Computed values

[r2SCAN+rVV10] P2H (C2/m): energy above the hull (EAH) = 12 meV atom⁻¹, cohesive energy = 3.14 eV per atom, volumetric mass density = 2.07 g/cc; vs measured: P2H (phase not stated): density = 1.83 g/cm³ (292 K)
[r2SCAN+rVV10] YSbS3 (P21/m): B/G = 1.92, longitudinal sound velocity v_L = 4.88 km/s, shear sound velocity = 2.71 km/s, mean acoustic wave velocity = 3.02 km/s, Debye temperature θ_D = 316 K, theoretical minimum κ_L = 0.71 W m-1 K-1
[HSE06 hybrid DFT] YAgTeS (P21): theoretical energy band gap = 1.5 eV
[r2SCAN with spin–orbit coupling] AuAsP2O8 (C2/m): spin-splitting energy ΔE (VB) = 0.00 meV, VB spin-splitting coefficient α = 0.00 eV Å, magnitude of the conduction-band spin splitting = 0.00 meV, spin-splitting parameter α of the conduction band = 0.00 eV Å
[r2SCAN meta-GGA] LaPtTl (P-62m): lanthanum 5d occupation number per atom = 2.1, band center ε_5d − E_F of occupied La states = -2.57 eV, lanthanum 4f occupation number per atom = 0.2, band center ε_4f − E_F of occupied La states = -1.88 eV, platinum 5d occupation number per atom = 9.0, band center ε_5d − E_F of occupied Pt states = -3.14 eV
[r2SCAN meta-GGA] Mg2Pd8As (Immm): real part of the dielectric function at 633 nm = -6.9, imaginary part of the dielectric function at 633 nm = 19
[r2SCAN shifted to the HSE06 gap] Rb3LiTc2O8 (P-3m1): theoretical excess of the optical onset over the energy gap = 0.02 eV, direct absorption onset at α = 10 μm⁻¹ = 1.76 eV, coefficient of direct absorption for 589 nm light = 3.2 per μm, ideal solar conversion efficiency of a 0.5 micron thick PV cell without phonon-assisted absorption = 18.5 %
[r2SCAN meta-GGA] Pu2H3Se (P63/mmc): E_form = -1.1 eV per atom
[r2SCAN meta-GGA] YHfRu2 (P4/mmm): zz component of the Y electric-field-gradient tensor in its principal axis system = 3.61 ×10²¹ V/m², asymmetry parameter η of the Y EFG tensor = 0.00, zz component of the Hf electric-field-gradient tensor in its principal axis system = -6.35 ×10²¹ V/m², asymmetry parameter η of the Hf EFG tensor = 0.00, absolute value of eQV_zz/h at the hafnium nucleus = 518 MHz, max. NQR freq. (Hf) = 111 MHz
[r2SCAN+rVV10] C12H12N2O2S2Zn (Fdd2): conduction-band effective mass = 7.40 m₀
[r2SCAN meta-GGA] Sr3Rh4Sn4 (I-43m) (remark: metallic, and in good metals electrons carry most of the heat): B/G = 2.67, longitudinal sound velocity v_L = 4.25 km/s, shear sound velocity = 2.12 km/s, mean acoustic wave velocity = 2.38 km/s, Debye temperature θ_D = 245 K, theoretical minimum κ_L = 0.56 W m-1 K-1
[HSE06 hybrid DFT] Ca3V2Si3O12 (P-1): magnitude of the largest V magnetic moment within atomic spheres = 1.56 μB